DFT results

| Formula | Symmetry | Case | Theory | Remark | Result | expt. |
|---|---|---|---|---|---|---|
| Ti3CuAl2 | P2/m, monoclinic | - | PBEsol | - | ΔHf -0.30 eV/atom | - |
| Pu4SeS3 | Pm-3m | - | PBEsol | - | average DOS within approximately ±0.4 eV of the Fermi level 2.850 states/eV per atom; DOS spin polarization near EF 89.05 %; highest spin magnetic moment among all atomic sites 4.900 μ_B | - |
| BaMgGa | P4/nmm, tetragonal | silver substitutional on magnesium, 1 of 8 replaced | r2SCAN | - | a-axis length 4.750 Å; lattice constant c 8.049 Å; mean dopant–neighbour distance over the 4 closest atoms 2.804 Å; relative variation of the volume per atom -0.872 % | - |
| Sn5PbO8 | P2/m, monoclinic | - | PBEsol | - | average volume per atom 16.3 Å³ per atom | - |
| MgCd5Se2Te4 | P3m1, trigonal | neutral selenium-site vacancy (site 1 of 2), 36-atom simulation cell | HSE06 | - | theoretical largest spacing between adjacent energy levels near the Fermi level 1.383 eV; theoretical electronic gap between occupied and empty levels 1.383 eV | - |
| Mn6BGe2 | P-62m, hexagonal | neutral manganese-site vacancy (13-fold site), 27-atom simulation cell | v2-sregTM | - | average DOS within approximately ±0.4 eV of the Fermi level 0.754 states/eV per atom; DOS spin polarization near EF -3.96 %; total spin magnetic moment of the cell 48.3 μ_B; highest spin magnetic moment among all atomic sites 3.098 μ_B | - |
| W9NiSi6 | C2, monoclinic | - | r2SCAN+rVV10 | - | average DOS within approximately ±0.4 eV of the Fermi level 0.450 states/eV per atom | - |
| Ag2PbBr4 | C2/m, monoclinic | - | PBEsol | - | mh* (harmonic average over directions) 1.637 m_0 | - |
| TiVMoCo | P4mm, tetragonal | - | EV93 | - | average DOS within approximately ±0.4 eV of the Fermi level 1.010 states/eV per atom | - |
| KNa4I5 | Immm, orthorhombic | strontium substitutional on potassium, 1 of 5 replaced | r2SCAN | - | a-axis length 4.665 Å; unit-cell parameter b 6.671 Å; lattice constant c 23.40 Å; mean dopant–neighbour distance over the 6 closest atoms 3.301 Å; relative variation of the volume per atom 1.246 % | - |
| Ni2InBi3 | P42/mcm, tetragonal | - | r2SCAN | - | average volume per atom 23.0 Å³ per atom | - |
| TiSi (010) | Cmcm, orthorhombic | film thickness 14.0 Å | vdW-DF2 | - | average DOS within approximately ±0.2 eV of the Fermi level 0.837 states/eV per atom | - |
| LiPoO2Br | P21/m, monoclinic | - | r2SCAN | - | theoretical lowest direct band-gap energy E_dir 3.787 eV | - |
| Cu3Al | P3m1, trigonal | - | r2SCAN | - | ΔHf -0.05 eV/atom | Cu3Al (phase not stated): formation enthalpy = -16.8 kcal/mol (298 K) |
| PbBiO2Cl (110) | Cmcm, orthorhombic | film thickness 20.4 Å | LAK | doubtful: it includes the strain energy of another functional's geometry | surface energy σ 0.53 J m⁻² | - |
| Sc3CoRh2Pt6 | C2/m | - | PBEsol | - | mixing energy relative to ScRhPt2 and ScCoPt2 in the P4/mmm structure 5.118 meV/atom; νH 0.281; longitudinal acoustic velocity (polycrystalline average) 4.955 km/s; transverse wave speed cT in a polycrystalline solid 2.736 km/s; Debye temperature derived from elastic moduli 368.7 K | - |